Crystal & Space group & Case & Theory & Distance from As to its nearest atom (in the bulk, charge +1) [Å] & Löwdin charge of As (in the bulk, charge +1) [e] & Hirshfeld moment of As (in the bulk, charge +1) [μB] \\
\hline
InP & F$\bar{4}$3m, No. 216 & As substituting for In at the P core of a 30° Shockley partial, Burgers vector 1/6⟨112⟩, line along ⟨110⟩, glide plane (111), core structure: glide set, with its core atoms paired along the line, one defect per 16.7 Å of line & DFT-r2SCAN & 2.47 & 0.35 & 0.09 \\